Pb2TiHfO6 (P4/mmm, #123) by DFT (PBE) -> electron effective mass 0.28 m_e
LaLuTa2O8 (P2, #3) by r2SCAN meta-GGA -> electron effective mass 1.88 m_e
SiC (P6_3mc, #186), -1% biaxial strain in the (0001) plane by DFT (PBEsol) -> electron effective mass 0.41 m_e [observed: unstrained SiC (alpha, wurtzite, P63mc): electron mass = 0.6 m_e (300 K)]
SrCaSn2O6 (Fm-3m, #225) by SCAN -> electron effective mass 0.23 m_e
Cd4Se2STe (Pmm2, #25), +1.5% uniaxial strain along [100] by r2SCAN meta-GGA -> electron effective mass 0.10 m_e
ordered Ge0.25Si0.75O2 (C2/m, #12) by DFT (PBE) -> electron effective mass 0.43 m_e
W3S5Se, freestanding sheet, +2.25% uniaxial strain along a shortest lattice vector by DFT (PBEsol) -> electron effective mass 0.30 m_e
ordered Na0.25Li1.75O (Cm, #8), +1% biaxial strain in the (010) plane by revTPSS -> electron effective mass 0.61 m_e
GeBi2Sb2S7 (P3m1) by rev-vdW-DF2 -> electron effective mass 0.21 m_e
GeSnO4 (P312) by LAK -> electron effective mass 0.44 m_e
BaFe2TiO6 (R3, #146), +2% uniaxial strain along [0001] by DFT (PBEsol) (remark: doubtful) -> electron effective mass 4.97 m_e
Mg2Zn3O5 (Cm), +4.5% shear strain between [010] and [001] by PBEsol+D3(BJ) -> electron effective mass 0.24 m_e
In2GaAlO6 (R3, #146), -1.2% biaxial strain in the (0001) plane by DFT (PBEsol) -> electron effective mass 0.23 m_e
YSc2InN4 (Pmm2, #25), +2% biaxial strain in the (001) plane, other dimensions held by DFT (PBEsol) -> electron effective mass 0.26 m_e
ScBiO2S (I4mm, #107) by DFT (PBE) -> electron effective mass 0.49 m_e
diopside (CaMgSi2O6) (C2/c, #15) by PBE+D3(BJ) -> electron effective mass 0.44 m_e